Crystal  Space group  Theory  Calculated electronic band gap [eV]
AgGaTeS  I2₁2₁2₁  DFT (r2SCAN)  1.06
K₆MgCl₈  Fm3̄m  DFT (r2SCAN)  5.62